compound & space group & case & theory & DOS within ~0.2 eV of EF [states/eV per atom] \\
\hline
NbNi2 & Cmcm & +1.6% (001) biaxial strain & MN12-SX & 0.387 \\